Simulation summary

With DFT-PBEsol, we obtain for T′-lanthanum copper oxide (space group #139) (biaxial ε∥ = +2%, (110) plane) a lowest optical phonon at the zone centre (negative if imaginary) of 109.6 cm⁻¹.
Calculations on CaAg₂Se₂ (space group #139) with MS2 (remark: doubtful) yield a hole mass (harmonic mean over directions) of 0.688 m_e.
Calculations on TaCdAg (space group #129) with DFT-PBEsol (remark: doubtful: the cell is unstable against strain in DFT) yield an elastic constant C11 of 238.0 GPa, an elastic constant C12 of 73.40 GPa, an elastic constant C13 of 107.0 GPa, an elastic constant C33 of 160.5 GPa and an elastic constant C44 of 50.05 GPa.
With HSEsol, we obtain for Zr₃Ti₂NbN₆ (space group #156) a computed band gap of 0.00 eV.
Calculations on HfTi₂Pt₉ (space group #164) with DFT-PBEsol yield a volume of 15.2 Å³ per atom.
With rVV10, we obtain for 1T-VSe2 (space group P-3m1) (+1.6% biaxial strain in the (0001) plane, other dimensions held) (remark: without LO-TO splitting) a highest zone-center phonon of 291 cm⁻¹.
Calculations on MnCo₃Ni (space group #8) with HISS (remark: doubtful: the cell isn't fully relaxed) yield a density of states within about 0.4 eV of the Fermi level of 0.172 states/eV per atom, a spin polarisation near the Fermi level of 23.59 %, a largest spin moment on one atom of 4.221 μB and an energy of mixing from MnNi4 and MnCo4 in the I4/m structure of -82.36 meV/atom.
With PET-OMat-S (machine-learned potential), we obtain for NiZrF₆ (space group #225) (biaxial ε∥ = -0.75%, (001) plane) (remark: without LO-TO splitting) a highest zone-center phonon of 669 cm⁻¹.